| crystal | space group | functional | result |
|---|---|---|---|
| LiBSe2 | I-42d | DFT-r2SCAN | computed E_g^dir 2.43 eV |
| CsNaMn₂As₂ | P4mm, no. 99 | DFT-r2SCAN | computed E_g^dir 0.69 eV |
| BiAs3Te6 | R-3m | DFT-HSE06 | computed E_g^dir 0.58 eV |
| LiMn₃FeF₁₀ | C2, no. 5 | DFT-PBE | computed E_g^dir 0.23 eV |
| Cu₃BS₃ | Cc, no. 9 | DFT-HSE06 | computed E_g^dir 2.57 eV |
| RbCuO | Cmcm, no. 63 | DFT-PBE | computed E_g^dir 1.12 eV |
| Cs₃Pb₃BiSb₂ | P3m1, no. 156 | DFT-HSE06 | computed E_g^dir 0.75 eV |
| CsKIBr | P3m1, no. 156 | DFT-PBE | computed E_g^dir 3.80 eV |
| Rb₂YBiS₄ | R3̄m, no. 166 | DFT-HSE06 | computed E_g^dir 2.68 eV |
| MnAu(SO₄)₂ | P1̄, no. 2 | r2SCAN+U | computed E_g^dir 1.19 eV |
| ZnBe₂N₂ | P4₂/nmc, no. 137 | r2SCANh | computed E_g^dir 4.12 eV; density 4.43 g/cm3 |
| Bi4GeS7 | P-3m1 | DFT-HSE06 | computed E_g^dir 1.31 eV |